Calculated properties

At the r2SCAN with HSE06 band edges level, CoSi2 on InAlAs2(001) (remark: this method failed a lab check: a barrier's change between two contacts on one III–V crystal; this method failed a lab check: a barrier's change between two nitrides or other such compounds on Si or Ge) shows an electron barrier of 0.563 eV and a hole barrier of 0.797 eV.
At the r2SCAN+rVV10 with HSE06 band edges level, Pm-3m ScPt3(110) on Fd-3m CoCr2O4(110), fit 2 (remark: this method failed a lab check: a barrier's change between two metals on one substrate) shows an electron barrier of 1.98 eV and a hole barrier of 1.87 eV.
At the r2SCAN+rVV10 with HSE06 band edges level, a Ta (110)/AlSb (100) stack, lattice match 2 (remark: this method failed a lab check: a barrier's change between two metals on one substrate) shows an electron barrier of 0.854 eV and a hole barrier of 0.701 eV.
According to r2SCAN+rVV10 with HSE06 band edges, P-6m2 NbN(10-10) on P63mc InN(11-20) (remark: this method failed a lab check: a barrier's change between two metals on one substrate) has an electron barrier of -0.817 eV and a hole barrier of 1.50 eV.
According to r2SCAN with hybrid band edges, a-B0.9La0.1O1.5/GaN (remark: a learned potential made the glass; this method failed a lab check: barrier for electrons) has an electron barrier of 3.93 eV.
At the r2SCAN+rVV10 with HSE06 band edges level, a TiW (111) [bcc (111)]/CaMg2Sb2 (0001) stack, lattice match 4 (remark: this method failed a lab check: a barrier's change between two metals on one substrate) shows an electron barrier of 0.285 eV and a hole barrier of 0.889 eV.
At the r2SCAN+rVV10 with HSE06 band edges level, a TaN (10-10) (P-6m2)/Ba3P2O8 (0001) stack, lattice match 2 (remark: this method failed a lab check: a barrier's change between two metals on one substrate) shows an electron barrier of 6.18 eV and a hole barrier of 0.877 eV.
At the r2SCAN+rVV10 with HSE06 band edges level, a TiN (100)/Tl2PtCl6 (100) stack (remark: this method failed a lab check: a barrier's change between two metals on one substrate) shows an electron barrier of 0.477 eV and a hole barrier of 2.08 eV.
According to r2SCAN+rVV10 with HSE06 band edges, a Ti2AlC (0001)/CaAgP (10-10) stack (remark: this method failed a lab check: a barrier's change between two metals on one substrate) has an electron barrier of -0.165 eV and a hole barrier of 0.307 eV.
According to r2SCAN+rVV10 with HSE06 band edges, a TbMg (110)/cubic ZnS (110) stack (remark: this method failed a lab check: a barrier's change between two metals on one substrate; 4f levels left out) has an electron barrier of 0.813 eV and a hole barrier of 2.59 eV.
According to r2SCAN with HSE06 band edges, Ru2Si on a Si (100) substrate (remark: this method failed a lab check: a barrier's change on adding atoms) has an electron barrier of 0.690 eV and a hole barrier of 0.429 eV.
According to r2SCAN with HSE06 band edges, Au on an InAlAs2 (110) substrate (remark: this method failed a lab check: a barrier's change between two contacts on one III–V crystal; this method failed a lab check: a barrier's change between two nitrides or other such compounds on Si or Ge) has an electron barrier of 0.758 eV and a hole barrier of 0.602 eV.